crystal	symmetry	case	method	remark	result
a-In–Ga–Zn–O with cation ratio In:Ga:Zn = 2:3:1	-	102 O atoms, defect-free quenched configuration #3	DFT (r2SCAN)	such values missed their lab check; a learned potential made the glass	mean size of the quadrupole coupling C_Q of ¹⁷O (over all) 3.93 MHz; mean size of the quadrupole coupling C_Q of ¹⁷O (over the 62 bonded to 3 metals) 4.78 MHz; mean size of the quadrupole coupling C_Q of ¹⁷O (over the 39 bonded to 4 metals) 2.60 MHz
free-standing wurtzite (P6_3mc) AlN(0001) slab with 6 cation layers	-	2×2 slab, positive and negative faces covered with NH₂⁻ and H⁺, respectively, at 3 per 33 Å² each	PBEsol on r2SCAN+rVV10 geometries	not checked against measurements; the bare film is only metastable	energy change from the bare film (per pair of charges put on the faces, taking up NH3, negative if favorable) -4.248 eV
a-In–Ga–Zn–O with cation ratio In:Ga:Zn = 1:3:6	-	O atom (of those within 4 Å) whose 1s level changes most at an O vacancy (charge 0)	r2SCAN with half a core hole	such values missed their lab check; a learned potential made the glass; some sites may ionize in a larger cell; some sites include a lasting rearrangement of the glass	scatter (1σ) of the centroid of the O K-edge absorption (over 33 sites) 0.28 eV; centroid of the O K-edge absorption (over 528 to 548 eV, with 1 eV broadening, calibrated to ZnO's measured peak, mean over the 3 sites where it's bonded to 1 Ga and 2 Zn) 538.92 eV; centroid of the O K-edge absorption (over 528 to 548 eV, with 1 eV broadening, calibrated to ZnO's measured peak, mean over the 9 sites where it's bonded to 1 Ga and 3 Zn) 538.99 eV; centroid of the O K-edge absorption (over 528 to 548 eV, with 1 eV broadening, calibrated to ZnO's measured peak, mean over the 5 sites where it's bonded to 1 In, 1 Ga and 2 Zn) 538.78 eV; centroid of the O K-edge absorption (over 528 to 548 eV, with 1 eV broadening, calibrated to ZnO's measured peak, mean over the 3 sites where it's bonded to 1 In and 3 Zn) 538.61 eV
amorphous gallium zinc oxide with an atomic Ga:Zn ratio of 5:1	-	O atom (bonded to 2 Ga and 1 Zn; 3.17 Å from the defect) at interstitial H (charge -1; as a hydroxyl; nearest metals Zn at 2.3 Å, Ga at 2.3 Å, Ga at 2.4 Å, Ga at 2.7 Å and Ga at 3.0 Å)	HSE06 on r2SCAN geometries	such values missed their lab check; a learned potential made the glass; metals trap two of the electrons; includes a lasting rearrangement of the glass	quadrupole coupling C_Q of ¹⁷O 2.78 MHz
(Nd, Al) co-substituted perovskite SrTiO₃ (4 Nd on Sr sites and 4 Al on Ti sites per 8 formula units)	-	single quasirandom supercell relaxed to zero stress, Cc, pseudocubic axes ordered a ≤ b ≤ c	DFT (PBEsol)	the same calculation in PBEsol on the r2SCAN+rVV10 structure missed its lab check	optical permittivity along a 5.16; optical permittivity along b 5.30; optical permittivity along c 5.30
short-circuited W(110)/ZrO₂(001)/W(110) capacitor with a polar Pca2_1 film	-	8 cation planes thick, bcc W strained to fit the film, abrupt single-domain model, polarization counted from cubic fluorite, with 1/2 O added for each outermost cation at its top interface	TASK on r2SCAN+rVV10 geometries	not checked against measurements; such voltages were far off in lab checks, mostly with the wrong sign	built-in voltage (top electron barrier minus bottom, at zero displacement field) -0.34 V
bare monoclinic HfO2(001)	-	surface Hf atom (bonded to 5 O, and to 2 Cl of the adsorbate; 0.8 Å below the adsorbate-free surface's top heavy atom) beside intact adsorbed Si2Cl6, coverage 0.95 per nm²	PBEsol ΔSCF on r2SCAN+rVV10 geometries	its lab check passed, but had no case like this; the surface is metastable, as it has a lower form; at best metastable, as a reacted form is lower; less sure for a transition metal in a compound	core-level Hf 4f7/2 binding-energy shift (relative to the substrate's own line) 0.13 eV
GaAs	-	silicon-vacancy pair (Si_Ga–V_Ga), charge -1, spin 1/2, about C1 symmetry, nucleus: Ga with 4 As at 2.46 to 2.49 Å, 5.87 Å from the atom with the most spin	r2SCAN on HSE06 geometries	the isotropic part lacks core polarization; in a test radical the isotropic part was over 25% off the all-electron value	isotropic ⁶⁹Ga hyperfine coupling a 41.5 MHz; axial ⁶⁹Ga hyperfine coupling b (A∥ = a + 2b) 8.70 MHz
monoclinic ZrO₂	P2₁/c	germanium-yttrium pair (Ge_Zr–Y_Zr), charge 0, spin 1/2, about C1 symmetry, nucleus: O with 3 Zr at 2.12 to 2.18 Å and 1 O at 2.20 Å, with the most spin	r2SCAN on HSE06 geometries	a lower, rearranged state exists	quadrupole coupling eQVzz/h of ¹⁷O -7.38 MHz; net spin on the atom (in its Voronoi cell) 0.503 electrons
beta-Ga2O3	C2/m	C on O's site next to a vacancy of O, charge -1, spin 1/2, on the O site with 3 Ga at a mean 1.91 Å and the O site with 4 Ga at a mean 2.01 Å, about Cs symmetry, nucleus: C with 4 Ga at 1.93 to 1.96 Å, part of the defect, 4.1 Å from the atom with the most spin	r2SCAN on HSE06 geometries	this charge is never the stable one	net spin on the atom (in its Voronoi cell) 0.059 electrons
alpha-Al₂O₃	R-3c	gallium-germanium pair (Ga_Al–Ge_Al), charge 0, spin 1/2, about C3 symmetry, nucleus: O with 3 Al at 1.83 to 1.96 Å and 1 Ge at 1.97 Å, 1.97 Å from the atom with the most spin, mean of 3 alike	hybrid DFT (HSE06)	this charge is never the stable one	net p spin on the atom (in its PAW sphere) 0.094 electrons
amorphous indium zinc oxide with an atomic In:Zn ratio of 1:3	-	Zn atom (neighbours O at 1.94, 1.98 and 2.00 Å; H at 1.64 Å; nearest metal Zn at 2.74 Å; 1.64 Å from the defect) at an O vacancy holding one H (charge -1; as H on metal; the missing O was bonded to 2 In and 2 Zn; nearest metals Zn at 1.9 Å, In at 1.9 Å, Zn at 2.1 Å, In at 2.4 Å and Zn at 2.7 Å)	HSE06 on r2SCAN geometries	such values missed their lab check; a learned potential made the glass; it may ionize in a larger cell; metals trap two of the electrons, and in HSE06 such forms are almost never as stable as charge +1	quadrupole coupling C_Q of ⁶⁷Zn -11.7 MHz; field-gradient asymmetry η 0.40